Computed values

| crystal | space group | functional | lattice constant a [Å] | lattice constant c [Å] | density [g/cm³] | mean distance to the nearest neighbour [Å] | shortest distance from C to its first shell of neighbours [Å] | longest distance from C to its first shell of neighbours [Å] |
|---|---|---|---|---|---|---|---|---|
| TiTa<sub>7</sub>Al<sub>2</sub>C<sub>6</sub> | P3m1, #156 | DFT-r2SCAN | 3.120 | 24.13 | 11.75 | 2.268 | 2.121 | 2.250 |